Computed values

Formula & Space group & System & Method & Result \\
\hline
MgH4O2Br2 & C2/m & - & r²SCAN & formation energy -1.36 eV/atom \\
AgAuAl2O4 & P-6m2 & +2% uniaxial strain along [0001] & ωB97X & theoretical band gap 6.25 eV \\